DFT results

crystal & symmetry & system & functional & remark & result \\
\hline
4H-SiC & P63mc & O on C's site, in its lowest form at each charge & DD-r2SCAN & not checked against measurements & lowest principal value of the elastic dipole tensor for q = +1, EF = E_VBM (positive = expansive) -6.0 eV; middle principal elastic dipole moment at charge +1, Fermi level at VBM (sign convention: positive expands the crystal) -0.8 eV; largest elastic dipole eigenvalue at charge +1, Fermi energy at the valence-band maximum (positive if the lattice expands) 12.6 eV \\
Ag on Ti's site in amorphous Ti47N33O20 & - & mean over sites & PBEsol on r2SCAN geometries & not checked against measurements; a learned potential made the glass; some hops don't start from their lowest state; only 2 sites gave a value; sites were chosen for an easy hop of the host's atom & Em into a neighbouring V_Ti 0.29 eV \\
a-HfO2 slab with 6.7 surface OH per nm² & - & reaction Hf(MeCp)2Me2 → Hf(MeCp)2Me* + Me* (Hf(MeCp)2Me2 = dimethylbis(methylcyclopentadienyl)hafnium), surface cell area 1.19 nm² & optB88-vdW//r2SCAN+rVV10 & r2SCAN+rVV10 missed its lab check on barriers; a lower path may exist; one patch of a glass that a learned potential made; other bonds change too & ΔETS (vs. separated reactants) 0.04 eV \\
α-Al2O3 & - & scandium-vacancy pair (Sc_Al–V_Al), in the energetically most favorable arrangement on its migration route & PBEsol & a rival form or path lies close; not checked against measurements & relaxation volume in charge state -3 with the Fermi level at the valence band maximum 13.5 Å³; ΔV_rel (q = -3, EF = EC) -11.1 Å³ \\